First-principles data

WC predicts that CaZnGe (P63/mmc) has a K$_{0}$ of 61 GPa.

SOGGA gives HfNb$_{6}$C$_{2}$N$_{5}$ (#44) (at 16 gigapascals) an electronic density of states near the Fermi level (within about 0.4 eV) of 0.395 states/eV per atom.

r²SCAN gives SrCoZnGa2 (P4/mmm) an a of 4.567 Å, a cell length c of 4.697 Å, a density of 5.956 g/cc and an average nearest-neighbour interatomic distance of 2.486 Å.

GGA-PBEsol predicts that W$_{2}$Mo$_{4}$AlGa (#2) (chemically ordered, Pmmm) has an electronic density of states near the Fermi level (within about 0.4 eV) of 0.433 states/eV per atom.